monoclinic double perovskite strontium yttrium niobate by an optimally tuned hybrid (PBE-based, with a spin-orbit correction) => theoretical Eg,dir − Eg,fund (OT hybrid functional) 0.04 eV
monoclinic sodium metathioantimonite by an optimally tuned hybrid (PBE-based, with a spin-orbit correction) => theoretical Eg,dir − Eg,fund (OT hybrid functional) 0.00 eV
LaLuSe3 (Cmcm) by an optimally tuned hybrid (PBE-based, with a spin-orbit correction) => theoretical Eg,dir − Eg,fund (OT hybrid functional) 0.57 eV
KNa5O3 (P3m1) by an optimally tuned hybrid (PBE-based) => theoretical Eg,dir − Eg,fund (OT hybrid functional) 0.03 eV, tuned percentage of short-range HF exchange 28.7 %, spread of the Wannier function used for tuning 1.20 Å²
magnesium hafnate (R3c) by an optimally tuned hybrid (PBE-based, with a spin-orbit correction) => theoretical Eg,dir − Eg,fund (OT hybrid functional) 0.00 eV
1:2 ordered perovskite barium zinc tantalum oxide by an optimally tuned hybrid (PBE-based, with a spin-orbit correction) => theoretical Eg,dir − Eg,fund (OT hybrid functional) 0.11 eV
Cu3PS4 (I-42m) by an optimally tuned hybrid (PBE-based, with a spin-orbit correction) => theoretical Eg,dir − Eg,fund (OT hybrid functional) 0.10 eV
RbPb2ClF4 (P4/mmm) by an optimally tuned hybrid (PBE-based, with a spin-orbit correction) => theoretical Eg,dir − Eg,fund (OT hybrid functional) 0.50 eV